First-principles data

Ru_i in amorphous Si4O5N2 (E_F halfway between the valence and conduction band edges) was studied in PBEsol on r²SCAN geometries (remark: not checked against measurements; a learned potential made the glass), where its minimum-energy charge state q equals 0.00 e.
a free-standing (001) film of 6 cation layers cut from tetragonal (P42/nmc) HfO2 (indexed on a 3.6 × 3.6 × 5.2 Å cell, with 1 × (O added as a peroxide) on each face per 25 Å² cell) was studied in r²SCAN+rVV10 (remark: not checked against measurements; it may have no barrier to the lower form; only metastable), where its vertical distance from cation layer 1 to cation layer 2, counted from the face where the vacuum level is higher equals 2.578 Å, its vertical distance from cation layer 2 to cation layer 3, counted from the face where the vacuum level is higher equals 2.592 Å, its vertical distance from cation layer 3 to cation layer 4, counted from the face where the vacuum level is higher equals 2.588 Å, its vertical distance from cation layer 4 to cation layer 5, counted from the face where the vacuum level is higher equals 2.593 Å and its vertical distance from cation layer 5 to cation layer 6, counted from the face where the vacuum level is higher equals 2.599 Å.
An In atom (bonded to 5 O; 3.55 Å from the defect) at an O vacancy holding two H (charge +2; as one H on metal and a hydroxyl; the missing O was bonded to 1 In, 1 Ga and 2 Zn; nearest metals Ga at 1.8 Å, In at 2.1 Å, Zn at 2.4 Å, Zn at 2.5 Å and In at 3.5 Å) in amorphous InGaZnO4 (cooled at 270 K/ps) was studied in LAK on r²SCAN geometries (remark: such values missed their lab check, which had only other elements; a learned potential made the glass), where its indium-115 quadrupolar coupling C_Q equals 124 MHz.
the aqueous oxidation of the In-P bond of In(OH)2(H2O)-PH2 (a cluster model of InP) by H2O2 (3 further explicit waters, etchant at 1 mol/L, an alternative to the lowest path found, multistep oxidation) was studied in DLPNO-CCSD(T)/CBS//B3LYP-D4 plus ωB97M-V/SMD solvation (remark: this method missed its lab check; the metal has fewer neighbors than in many solids, so may react far more easily than its film; the metal may hold too few waters; ωB97M-V's barriers on metals are below measured ones), where its Gibbs free energy of activation ΔG‡ at 25 °C for the greatest climb from the reactants or any previously reached minimum equals 107.0 kJ mol⁻¹.
Within HSE06 on r²SCAN+rVV10 geometries, wurtzite Al0.75Sc0.25N with La on 16.7% of the cation sites ((0001) film at +3% biaxial strain, one quasi-random Al28Sc12La8N48 cell) (remark: this method missed its lab check) is found to have a calculated bandgap (counting any defect levels) of 3.08 eV.
A Cl atom (bonded to B) of intact adsorbed BCl3 on bare α-Al2O3 (0001) substrate (0.73 nm⁻² coverage) was studied in r²SCAN on r²SCAN+rVV10 geometries (remark: at best metastable, as a reacted form is lower; a bond of the surface opens), where its Q_Bader of Cl (ground state) equals -0.71 e, its Q_Bader of Cl (final state, incl. core-hole charge) equals 0.01 e and its number of electrons gained by the adsorbate on core-hole formation from Bader analysis, which overestimates the charge transfer equals 0.16.
Within r²SCAN-D4//ωB97X-D3(BJ), the product complex for the gas-phase ligand-exchange reaction Rh(CH2CHCH2)3 + SiH2Cl2 → Rh(CH2CHCH2)2Cl + SiH2ClCH2CHCH2 (multiplicity = 1) (remark: not checked against measurements) is found to have a ΔH(298 K) relative to separated reactants of -16.3 kJ mol⁻¹.
AlH(CH3)2 on the mixed aluminum/nickel-terminated NiAl (110) surface was studied in optB88-vdW//rev-vdW-DF2 (remark: the same calculation in rev-vdW-DF2 missed its lab check), where its adsorption energy, with more negative values meaning stronger binding equals -1.72 eV and its energy of formation from Al(s), CH4(g) and H2(g) equals -0.11 eV.
the gas-phase reaction SiH3Br → SiHBr + H2 was studied in PBE0-D3(BJ) (remark: the same calculation in ωB97M-V missed its lab check on main-group barriers), where its ΔH‡_298 (single step) equals 243.4 kJ mol⁻¹ and its single-step activation entropy at 298 K and 1 bar equals 16 J/(mol K).
Ti at the Σ5 (310)[001] symmetric tilt grain boundary in fcc Al (one solute atom per 1.01 nm²) was studied in DFT (PBEsol) (remark: the same calculation in r2SCAN missed its lab check; may depend on the cell's size), where its E_seg,min (from a bulk Al substitutional site, negative if bound) equals 0.06 eV.
Si(111):H, one H on each top Si atom, after substituting Br for 2.6 H per nm² (in-plane supercell area: 1.15 nm2) was studied in HSE06//r²SCAN+rVV10 (remark: r2SCAN+rVV10 missed its lab check on level shifts), where its change in vacuum level on surface modification, aligned to the potential in the slab interior equals 0.55 eV.
Within HSE06 on r²SCAN geometries, a Ga atom (neighbours O at 1.85, 1.88, 1.92, 1.98 and 2.04 Å; nearest metal Zn at 2.78 Å; 4.06 Å from the defect) at an O vacancy (charge +1; the missing O was bonded to 2 Ga and 1 Zn; nearest metals Ga at 1.7 Å, Ga at 1.8 Å, Zn at 2.6 Å, Zn at 3.2 Å and Ga at 3.3 Å) in amorphous In-Ga-Zn-O (In:Ga:Zn = 1:3:6) (remark: a learned potential made the glass; this form is never the stable one in HSE06) is found to have an atomic s spin population ρ_s in the PAW sphere of -0.001 electrons, an on-site p spin magnetisation within the PAW radius of -0.001 electrons and a local d spin magnetization in the PAW sphere of 0.000 electrons.
Within optB88-vdW//rev-vdW-DF2, CH2C adsorbed on Si-terminated IrSi(011) (axes b < a < c) (remark: the same calculation in rev-vdW-DF2 missed its lab check) is found to have a reaction energy of formation from gaseous CH4 and gaseous H2 of 2.50 eV.
Within DD-RSH-CAM, a Ru interstitial in ordered In0.75Al0.25As (#215) (ordered alloy) (remark: a lower state may be missing; unreliable, as a larger cell changes the relaxation energy greatly; this method missed its lab check on levels) is found to have a reorganization energy for hole capture by the q = 0 defect of 0.24 eV and a mean energy of the phonons coupled to hole capture by a centre of charge 0 of 19 meV.
Within transition-state theory on r²SCAN+rVV10, the reaction N (adatom) + Si (top layer) → N (top layer) + Si (adatom) (an adatom's exchange into the top layer) on clean Si(001)-2×1 (2.36 nm² cell) (remark: not checked against measurements; a bare dimer is flat rather than buckled in some state; its electronic state is in doubt) is found to have a log10[k(400 °C)/s⁻¹] of 4.8, a log10[k(600 °C)/s⁻¹] of 6.7, a log10[k(800 °C)/s⁻¹] of 7.9 and a log10[k(1000 °C)/s⁻¹] of 8.7.
The O self-interstitial in cubic yttrium oxide (#206) (q = -2) was studied in DFT (r2SCAN), where its Bader atomic charge at a single O site (distance to defect centre: 0.0 Å) equals -1.40 e, its q_Bader(Y) averaged over 4 atoms 2.2 Å from the defect center equals 2.21 e, its q_Bader(O) averaged over 3 atoms 2.6 Å from the defect center equals -1.44 e, its q_Bader(O) averaged over 3 atoms 2.7 Å from the defect center equals -1.45 e, its q_Bader(O) averaged over 3 atoms 3.7 Å from the defect center equals -1.47 e and its q_Bader(O) averaged over 2 atoms 4.1 Å from the defect center equals -1.47 e.